ScHfTi₂O₄ (space group P2/m) by LDA -> D(E) averaged from about 0.2 eV below to about 0.2 eV above EF 0.537 states/eV per atom
ordered Sc₀.₅In₀.₅N (space group Pmmn) by r2SCAN -> ΔEf -1.1 eV atom⁻¹
CoW (space group Pm3̄m), in the CoFe lattice by HSE12s -> net spin moment 1.2 μ_B/atom
Pb₂TeCl₂ (space group P3̄m1) by LDA -> bulk modulus K 51 GPa
KCs₂BP₂ (space group I4/mmm) by PET-OMat-S (machine-learned potential) -> ΔEf -0.2 eV atom⁻¹
Ti₆Si₂P (space group P6̄2m) by HSE06 (remark: doubtful: it includes the strain energy of another functional's geometry) -> ΔEf -0.9 eV atom⁻¹
Pd10ZnIn (space group C2/m) by r2SCAN -> volume 15 Å3/atom
ordered In₀.₂₅Ga₀.₇₅Y (space group P4/mmm) by PBEsol -> bulk resistivity at room temperature 25 μΩ-cm